rVV10 predicts that ordered GaAlTe₁.₅S₁.₅ (space group Cm) has a mean atomic volume of 25 Å^3/atom.
PBEsol predicts that Nb2GaC MAX phase (space group P63/mmc) (+0.8% biaxial strain in the (10-10) plane) has a mean atomic volume of 14 Å^3/atom.
PBEsol predicts that ordered MgS₀.₂Se₀.₂Te₀.₆ (space group R3m) (uniaxial [0001] strain of +0.8%) has a mean atomic volume of 30 Å^3/atom.
r2SCAN gives TaBi₂NaO₆ (space group R3) (+1.5% equibiaxial strain in (10-10)) a mean atomic volume of 15 Å^3/atom.